Simulation summary

When Mg substituting for Sn in SnSi6C (P1) (1 in 4) is calculated with DFT-PBE, the theoretical energy gap between occupied and unoccupied states is 0.087 eV. We ran DFT-PBEsol on the v_{Sn}^× defect in SnSi7 (Amm2) (32-atom host supercell) and found that its theoretical energy gap between occupied and unoccupied states is 0.000 eV. We ran DFT (LDA) on the Zn_{Ga} defect (site 7 of 8) in Ga2TeSe (P3m1) (x_Zn = 12.5%) and found that its theoretical energy gap between occupied and unoccupied states is 0.000 eV. When the v_{Se}^× defect in tetragonal copper cadmium germanium selenide (32-atom host supercell) is calculated with DFT-PBEsol, the theoretical energy gap between occupied and unoccupied states is 0.118 eV. When the Bi_{Ge} defect in GeSi5 (P-3m1) (1 out of 8) is calculated with RPBE, the theoretical energy gap between occupied and unoccupied states is 0.000 eV. We ran PBE0 on N substituting for O (site 5 of 6) in ZrTiSi2O8 (Pm) (6.25% N) and found that its theoretical energy gap between occupied and unoccupied states is 3.820 eV, its total spin magnetic moment of the cell is 1 μ_B and its maximum site-projected spin moment is 0.552 μ_B. We ran DFT-PBEsol on the Pb_{Ga} defect in Cu2InGaSe4 (I-4) (1 out of 4) and found that its theoretical energy gap between occupied and unoccupied states is 0.000 eV. We ran mBJ on the v_{Ge}^× defect (site 6 of 6) in SiGe (P1) (24-atom host supercell) and found that its theoretical energy gap between occupied and unoccupied states is 0.000 eV. When the v_{Bi}^× defect (site 2 of 2) in Bi2Sb4Te9 (P1) (30-atom host supercell) is calculated with PBE+D3(BJ), the theoretical energy gap between occupied and unoccupied states is 0.000 eV. We ran HSEsol on the P_{i}^× defect in Al5PAs4 (R3m) (30-atom host supercell) and found that its theoretical energy gap between occupied and unoccupied states is 0.000 eV. When the v_{Ga}^× defect (site 1 of 3) in InGa5As6 (Pmm2) (24-atom host supercell) is calculated with DFT-PBEsol, the theoretical energy gap between occupied and unoccupied states is 0.000 eV. We ran PBE0 on Mo substituting for Te in Cs2TeCl6 (Fm-3m) (1 in 4) and found that its theoretical energy gap between occupied and unoccupied states is 2.507 eV, its total spin magnetic moment of the cell is 2 μ_B and its maximum site-projected spin moment is 1.675 μ_B. When the Cu_{Co}^× defect in Li4CuCoO4 (P2/m) (40-atom host supercell) is calculated with DFT-PBE, the theoretical energy gap between occupied and unoccupied states is 0.000 eV. When the Te_{In}^× defect in indium monotelluride (P63/mmc) (32-atom host supercell) is calculated with PBE+D3, the theoretical energy gap between occupied and unoccupied states is 0.000 eV. When the Nb_{Mo} defect (next to 6 Se) in MoSeTe (P-6m2) (1 out of 8) is calculated with optB88-vdW, the theoretical energy gap between occupied and unoccupied states is 0.000 eV. We ran DFT (LDA) on InGaAlAs3 (P3m1) and found that its theoretical energy gap between occupied and unoccupied states is 0.026 eV. We ran vdW-DF-cx on the Be_{Al} defect (site 1 of 4) in Ga2Al4PAs5 (P3m1) (x_Be = 25%) and found that its theoretical energy gap between occupied and unoccupied states is 0.000 eV. When the v_{Co}^× defect in skutterudite cobalt triantimonide (32-atom host supercell) is calculated with DFT-r2SCAN, the theoretical energy gap between occupied and unoccupied states is 0.000 eV. We ran DFT-r2SCAN on In2GaSb3 (P3m1) and found that its theoretical energy gap between occupied and unoccupied states is 0.000 eV. We ran DFT-PBEsol on the Hg_{Ga} defect (site 2 of 4) in Ga4Al2As5N (Pm) (1 out of 8) and found that its theoretical energy gap between occupied and unoccupied states is 0.000 eV. When the Mn_{Co} defect in ε-cobalt monosilicide (1 out of 16) is calculated with DFT-PBEsol (remark: doubtful: the moment doesn't fit the electron count, so bands are partly filled on this k-mesh), the theoretical energy gap between occupied and unoccupied states is 0.000 eV. We ran DFT-PBE on the v_{Si}^× defect in HfSiS (P4/nmm) (biaxial ε∥ = -1% on (001), 24 atoms/cell) and found that its theoretical energy gap between occupied and unoccupied states is 0.000 eV. We ran GFN1-xTB (tight binding) on the P_{Ge} defect in germanium (P-3m1) (1-in-36 doping, with -2% equibiaxial strain parallel to (0001)) and found that its theoretical energy gap between occupied and unoccupied states is 0.000 eV. When the v_{O}^× defect (2-fold site) in HfGeSi2O8 (C2) (24-atom host supercell) is calculated with TASK, the theoretical energy gap between occupied and unoccupied states is 1.828 eV.